Simulation summary

MgO (magnesia), Mg-site Pd, charge 0, spin 1, about Oh symmetry, nucleus: Mg with 6 O at 2.10 to 2.11 Å, 2.98 Å from the atom with the most spin, mean of 12 alike by hybrid DFT (HSE06) (remark: the isotropic part lacks core polarization) => magnesium-25 hyperfine interaction along the principal axis of weakest coupling 0.11 MHz, ²⁵Mg principal hyperfine coupling constant of intermediate magnitude 0.47 MHz, magnesium-25 hyperfine interaction along the principal axis of strongest coupling 0.51 MHz
HfO$_{2}$ (hafnium dioxide) [Pca2$_{1}$], O-site C next to Hf-site Mg, charge +1, spin 1/2, on the O site with 3 Hf at a mean 2.10 Å, about C1 symmetry, nucleus: Mg with 6 O at 1.96 to 2.34 Å and 1 C at 2.22 Å, part of the defect, 2.22 Å from the atom with the most spin by hybrid DFT (HSE06) (remark: the electron may be partly the host's own; the isotropic part lacks core polarization) => magnesium-25 hyperfine interaction along the principal axis of weakest coupling 1.05 MHz, ²⁵Mg principal hyperfine coupling constant of intermediate magnitude -1.14 MHz, magnesium-25 hyperfine interaction along the principal axis of strongest coupling 1.17 MHz
monoclinic ZrO2 [P21/c], Mg on Zr's site next to N on O's site, charge 0, spin 1/2, on the O site with 3 Zr at a mean 2.09 Å, about C1 symmetry, nucleus: Mg with 6 O at 2.01 to 2.30 Å and 1 N at 2.39 Å, part of the defect, 2.39 Å from the atom with the most spin by hybrid DFT (HSE06) (remark: the isotropic part lacks core polarization) => magnesium-25 hyperfine interaction along the principal axis of weakest coupling 2.35 MHz, ²⁵Mg principal hyperfine coupling constant of intermediate magnitude 2.93 MHz, magnesium-25 hyperfine interaction along the principal axis of strongest coupling 3.43 MHz
anatase titania, Ti-site Mg next to O-site N, charge 0, spin 1/2, about Cs symmetry, nucleus: Mg with 5 O at 1.95 to 2.09 Å, part of the defect, 2.71 Å from the atom with the most spin by hybrid DFT (HSE06) (remark: the isotropic part lacks core polarization) => magnesium-25 hyperfine interaction along the principal axis of weakest coupling -0.20 MHz, ²⁵Mg principal hyperfine coupling constant of intermediate magnitude 0.25 MHz, magnesium-25 hyperfine interaction along the principal axis of strongest coupling 0.28 MHz